Calculated properties

monoclinic hafnium titanium nitride (Hf3TiN) [C2/m, monoclinic] by r2SCAN meta-GGA → crystallographic density Dx 11.35 g/cm3, signed distance to the hull of all other phases (positive above) 54 meV per atom, cohesion energy 6.53 eV atom⁻¹, density of states at the Fermi energy 0.47 per eV per atom
BaAl2Sb2O7 [R32] by r2SCAN+rVV10 → crystallographic density Dx 4.46 g/cm3, signed distance to the hull of all other phases (positive above) 28 meV per atom, cohesion energy 5.51 eV atom⁻¹
tetragonal sodium mercury tin telluride (Na2HgSnTe4) [I-4, tetragonal] by r2SCAN+rVV10 → crystallographic density Dx 4.88 g/cm3, signed distance to the hull of all other phases (positive above) 44 meV per atom, cohesion energy 2.57 eV atom⁻¹
tetragonal scandium iridium oxide (Sc2IrO6) [P42/mnm, tetragonal] by r2SCAN meta-GGA → crystallographic density Dx 5.98 g/cm3, signed distance to the hull of all other phases (positive above) 47 meV per atom, cohesion energy 6.00 eV atom⁻¹
cubic Ge32AsSe31 [Pm-3m, cubic] by r2SCAN meta-GGA → crystallographic density Dx 5.71 g/cm3, signed distance to the hull of all other phases (positive above) 106 meV per atom, cohesion energy 3.33 eV atom⁻¹, density of states at the Fermi energy 0.12 per eV per atom
monoclinic Cu2GeTeS2 [Cc, monoclinic] by r2SCAN+rVV10 → crystallographic density Dx 5.26 g/cm3, signed distance to the hull of all other phases (positive above) 22 meV per atom, cohesion energy 3.78 eV atom⁻¹
monoclinic barium aluminum germanide (Ba2AlGe2) [C2/m, monoclinic] by DFT (PBEsol) → crystallographic density Dx 4.96 g/cm3, signed distance to the hull of all other phases (positive above) 20 meV per atom, density of states at the Fermi energy 0.22 per eV per atom
Ba7Sr8SbO2(O2)15 [P1] by r2SCAN0 → crystallographic density Dx 5.15 g/cm3, signed distance to the hull of all other phases (positive above) 134 meV per atom
NbMo2O8 [P-3m1] by r2SCAN meta-GGA → crystallographic density Dx 3.87 g/cm3, signed distance to the hull of all other phases (positive above) 77 meV per atom, cohesion energy 5.96 eV atom⁻¹, density of states at the Fermi energy 0.29 per eV per atom
HgGaSbTe [Pmm2] by r2SCAN+rVV10 → crystallographic density Dx 6.80 g/cm3, signed distance to the hull of all other phases (positive above) 64 meV per atom, cohesion energy 2.39 eV atom⁻¹, density of states at the Fermi energy 0.03 per eV per atom
orthorhombic Pd4Ag3 intermetallic [Immm, orthorhombic] by r2SCAN meta-GGA → crystallographic density Dx 11.23 g/cm3, signed distance to the hull of all other phases (positive above) 13 meV per atom, cohesion energy 3.63 eV atom⁻¹, density of states at the Fermi energy 0.52 per eV per atom
hexagonal Zr2V3Ru intermetallic [P63/mmc, hexagonal] by r2SCAN meta-GGA → crystallographic density Dx 7.33 g/cm3, signed distance to the hull of all other phases (positive above) 12 meV per atom, cohesion energy 5.54 eV atom⁻¹, density of states at the Fermi energy 0.73 per eV per atom
weberite-type TaHo3O7 by HSE06 hybrid DFT → crystallographic density Dx 9.07 g/cm3, signed distance to the hull of all other phases (positive above) -6 meV per atom
cubic calcium tantalum oxide (Ca4Ta6O19) [I23, cubic] by r2SCAN meta-GGA → crystallographic density Dx 6.49 g/cm3, signed distance to the hull of all other phases (positive above) 117 meV per atom, cohesion energy 6.98 eV atom⁻¹
triclinic Zn15Ge17As8P24 [P1, triclinic], spin polarization neglected by r2SCANh → crystallographic density Dx 4.49 g/cm3
cubic sodium rhenium oxide (NaRe2O6) [Fm-3m, cubic] by DFT (PBEsol) → crystallographic density Dx 7.49 g/cm3, signed distance to the hull of all other phases (positive above) -16 meV per atom, density of states at the Fermi energy 0.25 per eV per atom